Task: estimate the HISS result for a (100)-oriented surface of tetragonal K2HgGeSe4 in I-42m, No. 121 (7.9 Å film) (remark: doubtful: it includes the strain energy of another functional's geometry).
Answer: surface formation energy 0.18 J m⁻²

Q: What does r2SCAN+SOC give for a (100)-oriented surface of tetragonal HfZn8 in I4/mmm, No. 139 (8.3 Å film)?
A: The surface formation energy is 1.05 J m⁻².

Task: estimate the DFT-PBEsol result for the (11-20) surface of Sc2ZrN2 in R-3m (8.0 Å film).
Answer: surface formation energy 2.23 J m⁻²

Task: estimate the DFT-HSE06 result for a (010)-oriented surface of orthorhombic Sr3Mg2Au3Sn in Amm2, No. 38 (13.5 Å film) (remark: doubtful: it includes the strain energy of another functional's geometry).
Answer: surface formation energy 0.78 J m⁻²